- gas-phase dissociative ionization e⁻ + GeMe2F → GeMe2⁺ + F + 2 e⁻: r²SCAN-D4//ωB97X-D3(BJ) (remark: not checked against measurements) thermochemical threshold Eth(0 K) 12.28 eV
- gas-phase ion-pair formation e⁻ + Hf(NEt2) → Hf⁺ + NEt2⁻ + e⁻: CCSD(T)//ωB97X-D3(BJ) (remark: not checked against measurements; an atom's spin-orbit lowering may be too small) thermochemical threshold Eth(0 K) 9.69 eV
- electron-impact cracking of LaCl₂Br gas to LaClBr⁺ + Cl + 2e⁻: ωB97M-V//ωB97X-D3(BJ) (remark: not checked against measurements) thermochemical threshold Eth(0 K) 11.28 eV
- the gas-phase dissociative ionization e⁻ + MeN=CH2 → H2CN + CH3⁺ + 2 e⁻, parent molecule: N-methylmethanimine: ωB97M-V//ωB97X-D3(BJ) thermochemical threshold Eth(0 K) 12.81 eV
- the gas-phase dissociative ionization e⁻ + SiF2(OMe) → SiF2 + OCH3⁺ (rearranged) + 2 e⁻: CCSD(T)//ωB97X-D3(BJ) (remark: not checked against measurements) thermochemical threshold Eth(0 K) 10.02 eV
- electron-impact cracking of SiI₂ gas to SiI⁺ + I + 2e⁻: B2GP-PLYP-D3(BJ)//ωB97X-D3(BJ) (remark: not checked against measurements) thermochemical threshold Eth(0 K) 9.99 eV
- reaction HfF(NH₂)(g) + e⁻ → HfF⁺(g) + NH₂(g) + 2e⁻: B2GP-PLYP-D3(BJ)//ωB97X-D3(BJ) (remark: not checked against measurements; the spin-orbit correction may lower a closed shell slightly too much) thermochemical threshold Eth(0 K) 11.58 eV
- gas-phase dissociative ionization e⁻ + ZrCl3(StBu) → ZrCl2(StBu) + Cl⁺ + 2 e⁻: B2GP-PLYP-D3(BJ)//ωB97X-D3(BJ) (remark: not checked against measurements) thermochemical threshold Eth(0 K) 17.99 eV
- dissociative electron capture by Ag(NH₃) in the gas phase to form Ag⁻ and NH₃: B2GP-PLYP-D3(BJ)//ωB97X-D3(BJ) (remark: not checked against measurements) thermochemical threshold Eth(0 K) -0.92 eV
- reaction GeBrI(g) + e⁻ → GeI⁺(g) + Br⁻(g) + e⁻: B2GP-PLYP-D3(BJ)//ωB97X-D3(BJ) (remark: not checked against measurements) thermochemical threshold Eth(0 K) 7.27 eV
- dissociative ionization of gaseous BCl₂(O₂CH) into BCl(O₂CH) + Cl⁺ + 2 e⁻ by electron impact: r²SCAN-D4//ωB97X-D3(BJ) (remark: not checked against measurements) thermochemical threshold Eth(0 K) 17.30 eV
- gas-phase dissociative ionization e⁻ + CoCp(CO) → Co(CO) + Cp⁺ + 2 e⁻: CCSD(T)//ωB97X-D3(BJ) (remark: not checked against measurements; some of this molecule's thresholds have a large triples correction) thermochemical threshold Eth(0 K) 12.58 eV
- reaction TaCl₂Br(g) + e⁻ → TaClBr⁺(g) + Cl⁻(g) + e⁻: PBE0-D3(BJ)//ωB97X-D3(BJ) (remark: not checked against measurements; a ground state's spin is unsure) thermochemical threshold Eth(0 K) 8.87 eV
- gas-phase dissociative ionization e⁻ + Ir(acac)(C4H6) → Ir(acac)⁺ + 1,3-C4H6 + 2 e⁻, acac: acetylacetonato, ligand: butadiene: B2GP-PLYP-D3(BJ)//ωB97X-D3(BJ) (remark: not checked against measurements; includes a large, rough spin-orbit shift) thermochemical threshold Eth(0 K) 11.36 eV
- gas-phase dissociative ionization e⁻ + SiEtF2 → SiF2⁺ + C2H5 + 2 e⁻: B2GP-PLYP-D3(BJ)//ωB97X-D3(BJ) (remark: not checked against measurements) thermochemical threshold Eth(0 K) 12.27 eV
- the gas-phase dissociative electron attachment e⁻ + GeMeEt → GeEt⁻ + CH3: ωB97M-V//ωB97X-D3(BJ) (remark: not checked against measurements) thermochemical threshold Eth(0 K) 1.97 eV
- electron-impact cracking of RuOF₂ gas to RuOF⁺ + F + 2e⁻: B2GP-PLYP-D3(BJ)//ωB97X-D3(BJ) (remark: not checked against measurements) thermochemical threshold Eth(0 K) 13.21 eV
- electron-impact cracking of CH₃Cl gas to CH₃⁺ + Cl + 2e⁻: CCSD(T)//ωB97X-D3(BJ) thermochemical threshold Eth(0 K) 13.30 eV
- gas-phase dissociative ionization e⁻ + [InH3]2 → InH3⁺ (as loosely held pieces) + InH3 + 2 e⁻: PBE0-D3(BJ)//ωB97X-D3(BJ) (remark: not checked against measurements) thermochemical threshold Eth(0 K) 10.43 eV
- gas-phase electron-impact dissociative ionization FeCl₂(CO) + e⁻ → CO⁺ + FeCl₂ + 2e⁻: PBE0-D3(BJ)//ωB97X-D3(BJ) (remark: not checked against measurements) thermochemical threshold Eth(0 K) 14.55 eV
- gas-phase dissociative electron attachment e⁻ + NbCl4(NHMe) → NbCl4 + NHMe⁻: r²SCAN-D4//ωB97X-D3(BJ) (remark: not checked against measurements) thermochemical threshold Eth(0 K) 2.36 eV
- the gas-phase dissociative electron attachment e⁻ + AlMe2(OEt) → AlMe2⁻ + OEt: r²SCAN-D4//ωB97X-D3(BJ) (remark: not checked against measurements; a structure keeps a stray imaginary mode) thermochemical threshold Eth(0 K) 3.97 eV
- gas-phase dissociative ionization e⁻ + CF2=CFCH=CH2 → CF2CFCHCH⁺ (rearranged) + H + 2 e⁻, parent molecule: 1,1,2-trifluoro-1,3-butadiene: r²SCAN-D4//ωB97X-D3(BJ) thermochemical threshold Eth(0 K) 11.74 eV
- the gas-phase dissociative electron attachment e⁻ + SiMe2(OMe)2 → SiMe(OMe)2⁻ + CH3: B2GP-PLYP-D3(BJ)//ωB97X-D3(BJ) (remark: not checked against measurements) thermochemical threshold Eth(0 K) 2.95 eV